Computed values

| Compound | System | Functional | Nearest-neighbour Mo–Zn distance, charge state +3 [Å] | Nearest-neighbour Mo–Zn distance, charge state +2 [Å] | Nearest-neighbour Mo–Zn distance, charge state +1 [Å] | Nearest-neighbour Mo–Zn distance, charge state 0 [Å] |
|---|---|---|---|---|---|---|
| zinc-blende ZnTe | molybdenum at an interstitial site | DD-RSH-CAM | 2.90 | 2.85 | 2.79 | 2.68 |